Formula, Space group, Method, Remark, Formation enthalpy [eV atom⁻¹]
CdPd5Zn2 intermetallic, #131, DFT (LDA), doubtful: it includes the strain energy of another functional's geometry, -0.4
Pt5Zn intermetallic, #123, r2SCAN+rVV10, doubtful: it includes the strain energy of another functional's geometry, -0.2
Mg2Zn3S3Te2, #160, r2SCAN+rVV10, -, -1.0
Rb2TiBr4I2, #12, PET-OMat-S (machine-learned potential), -, -1.5
Hg3S2Se, #160, PET-OMat-S (machine-learned potential), -, -0.1
Cd5STe4, Imm2, PET-OMat-S+D3(BJ) (machine-learned potential), -, -0.4
YZnPb intermetallic, #194, PET-OMAD-S (machine-learned potential), -, -0.5
strontium platinum germanide (SrPtGe), #198, DFT (LDA), -, -0.9
AgSb2F12, #2, vdW-DF2, -, -2.1
Sn2Si4C5Ge, #25, r2SCAN-L, doubtful: it includes the strain energy of another functional's geometry, 0.3
ScHf5N4, C2/m, PET-OMat-S (machine-learned potential), -, -1.5
Ag2ZnSiTe4, I-42m, DFT-PBEsol, -, -0.1
Ba2NiLi3Si2, P3m1, DFT (r2SCAN), -, -0.3
Mn2AlIn intermetallic, #123, RPA@PBEsol, doubtful: it includes the strain energy of another functional's geometry, 0.1
tin selenide (Sn6Se5), #12, DFT (r2SCAN), -, -0.3
Fe7Ni2 intermetallic, #164, DFT (LDA), doubtful: it includes the strain energy of another functional's geometry, 0.1
Rh4AuIn3 intermetallic, #123, DFT-PBEsol, -, -0.3
BeCu2GeSe4, #82, rSCAN, doubtful: it includes the strain energy of another functional's geometry, -0.5
V3TeSe, Cmcm, DFT (LDA), doubtful: it includes the strain energy of another functional's geometry, -0.4
Mg3Hg2Te5, I-4m2, DFT-PBEsol, -, -0.5
PbBeSTe, #119, r2SCAN+rVV10, doubtful: it includes the strain energy of another functional's geometry, -0.2
CoAg5 intermetallic, #65, SevenNet-l3i5 (machine-learned potential), not the ground state, 0.2
Ta2W3C2N3, P3m1, MACE-MPA-0 (machine-learned potential), -, -0.4
Mn3Pt intermetallic, #115, DFT-PBEsol, -, -0.1
NiIn2S4, I-4, vdW-DF2, doubtful: it includes the strain energy of another functional's geometry, -0.6
Pb2Cd3S4Se, #160, DFT (LDA), doubtful: it includes the strain energy of another functional's geometry, -0.5
tantalum phosphide (Ta4P5), #87, DFT-PBEsol, -, -0.6
Sb2AlP2As, #139, optB88-vdW, doubtful: it includes the strain energy of another functional's geometry, 0.0
Li4AuCu3 intermetallic, #25, DFT (r2SCAN), -, -0.1
Mg2Cu2Ga3 intermetallic, #12, DFT (r2SCAN), -, -0.2
IrCu intermetallic, #221, hybrid DFT (HSE06), -, 0.3
Y5Zn3 intermetallic, #193, SevenNet-0 (machine-learned potential), -, -0.3